Ta5N6 (space group P63/mcm) | RPBE//rev-vdW-DF2 (remark: not checked against measurements) | heat of formation at 298 K from solid tantalum and N2 gas at 1 bar, with harmonic phonons: -0.929 eV atom⁻¹
C_O in the TiN(001)–m-ZrO2(010)–TiN(001) capacitor stack with 5.5 surplus O per nm², 0.8 Å from the outermost electrode layer at interface 1, site with 1 Ti + 2 Zr nearest neighbours, areal density 9.2×10¹³ cm⁻² | DFT (r2SCAN) (remark: one site in one model; the defect moves or rebonds away from this site; includes another atom's leaving its site; includes a wider rearrangement of the stack; not checked against measurements) | formation energy for an electron chemical potential equal to the electrode Fermi level, using graphite and gas-phase O2 molecules as references: 4.63 eV
crystalline BaF2 (space group Fm-3m), etch reaction BaF2(s) + 2 Hacac(g) → Ba(acac)2(g) + 2 HF(g) | HSE06-D3(BJ)//r²SCAN+rVV10 (remark: only r2SCAN+rVV10 has a lab check's verdict) | overall ΔE per removed atom: 3.45 eV
polar Pca2_1 HfO2(001) slab between the (0001) faces of two hafnium electrodes shorted together, hcp hafnium constrained to the film's in-plane cell, film 8 cationic layers thick, one domain, sharp interfaces, polarization defined against the cubic fluorite parent | r²SCAN+rVV10 (remark: not checked against measurements) | average out-of-plane polar cation–anion displacement in the bulk: 0.29 Å
gaseous BHBr2, name: dibromoborane | ωB97X-D3(BJ) | B–H distance: 1.185 Å | boron–bromine distance (centre to ligand): 1.891 Å | Br–B–Br angle: 121 deg | bromine–boron–hydrogen angle: 120 deg
the gas-phase protolysis TaF5 + HI → TaF4I + HF | PBE0-D3(BJ)//ωB97X-D3(BJ) (remark: the same calculation in ωB97M-V missed its lab check on activation energies; the saddle lies below the separated products) | ΔH‡(298 K) relative to separated reactants on the singlet surface: 29.2 kJ/mol
wurtzite Al0.67Sc0.33N with 8.33% Y on the cation sublattice, (0001) layer biaxially strained by +2%, one Al28Sc16Y4N48 quasirandom cell, no configurational averaging | DFT (LDA) (remark: the same calculation in r2SCAN+rVV10 missed its lab check) | εxx^∞ (x ⊥ c): 5.71 | ε∞ parallel to c: 6.05
amorphous InGaZnO4 quenched at 270 K/ps, Ga atom (neighbours O at 1.82, 1.83 and 1.86 Å; nearest metal Zn at 3.18 Å; 1.84 Å from the defect) at an O vacancy (charge +1; the missing O was bonded to 2 Ga and 1 Zn; nearest metals Ga at 1.8 Å, Ga at 2.0 Å, Zn at 2.5 Å, Zn at 3.1 Å and In at 3.3 Å) | LAK on r²SCAN geometries (remark: not checked against measurements; a learned potential made the glass; the isotropic part lacks core polarization; this form is never the stable one in HSE06) | ⁶⁹Ga isotropic hyperfine coupling constant: 844 MHz | principal value of A(⁶⁹Ga) with the smallest magnitude: 798 MHz | intermediate-magnitude principal value of the ⁶⁹Ga hyperfine tensor: 800 MHz | principal value of A(⁶⁹Ga) with the largest magnitude: 934 MHz